## the reaction SiH3N(CH3)2* → N(CH3)2* + SiH3* on Si-terminated CoSi2(111) precovered with 3.4 acac per nm², 1.49 nm² cell, acac: acetylacetonate
rev-vdW-DF2 results
remark: the layer has a lower arrangement that the search missed; the surface itself rearranges; counts from the reactant's rearranged layer; the top may be too high, as its layer is in a higher form than the reactant's
N–Si distance in the transition state, breaking bond: 2.27 Å
magnitude of the imaginary vibrational wavenumber at the saddle point, slab kept rigid: 35 1/cm
net Bader charge on the adsorbate in the activated complex: -0.69 e
ZPE(TS) − ZPE(reactant state): 0.06 eV